Computed values

According to GGA-PBEsol, Zr<sub>8</sub>ZnO<sub>9</sub> in P1, no. 1 (pair arrangement: intermediate) (remark: doubtful: the cell, or its vacuum, may be too small for this result) has an interaction energy of the pair (negative for attraction) of 0.197 eV.
According to mBEEF, Ta4PdIr11 in Ama2 (far pair) (remark: doubtful: it includes the strain energy of another functional's geometry) has an interaction energy of the pair (negative for attraction) of 0.035 eV.
According to LDA, MoGe5N8 in Pmna (far pair) (remark: doubtful: it includes the strain energy of another functional's geometry) has an interaction energy of the pair (negative for attraction) of -0.338 eV.
According to SCAN+rVV10, SrHf<sub>14</sub>Si<sub>9</sub> in Cm, no. 8 (near configuration) (remark: doubtful: it includes the strain energy of another functional's geometry) has an interaction energy of the pair (negative for attraction) of -0.498 eV.
At the PET-OMat-S+D3(BJ) (machine-learned potential) level, Mg4NiB15 in Cm (close pair) (remark: doubtful: the cells may differ in a second way, such as a distortion that only some of them made, so their differences needn't come from the stated change) shows an interaction energy of the pair (negative for attraction) of 0.003 eV.
At the PET-OMat-S (machine-learned potential) level, Ti<sub>4</sub>Si<sub>2</sub>CdSb<sub>5</sub> in Amm2, no. 38 (pair arrangement: intermediate) shows an interaction energy of the pair (negative for attraction) of 0.033 eV.
According to HSE, ZnW<sub>8</sub>N<sub>9</sub> in R3m, no. 160 (near configuration) (remark: doubtful: it includes the strain energy of another functional's geometry) has an interaction energy of the pair (negative for attraction) of 0.683 eV.
According to vdW-DF-cx, Ni<sub>2</sub>B<sub>2</sub>ClF<sub>9</sub> in P1, no. 1 (near configuration) (remark: not the ground state; doubtful: it includes the strain energy of another functional's geometry) has an interaction energy of the pair (negative for attraction) of 0.655 eV.
At the PET-MAD-S 1.6 (machine-learned potential) level, Cu<sub>10</sub>Sn<sub>5</sub>Te<sub>13</sub>I<sub>2</sub> in P1, no. 1 (near configuration) shows an interaction energy of the pair (negative for attraction) of 0.361 eV.
At the mBEEF level, Mg<sub>5</sub>NiRh<sub>5</sub>P in P1, no. 1 (distant dopant pair) (remark: doubtful: it includes the strain energy of another functional's geometry) shows an interaction energy of the pair (negative for attraction) of 0.114 eV.
According to GGA-PBEsol, Ga6AlCN6 in C2 (close pair) (remark: doubtful) has an interaction energy of the pair (negative for attraction) of -0.918 eV.
At the GGA-PBEsol level, ZnIn<sub>5</sub>As<sub>5</sub>Sb in C2, no. 5 (near configuration) (remark: doubtful: the reference from which the result counts may be unsound) shows an interaction energy of the pair (negative for attraction) of -0.026 eV.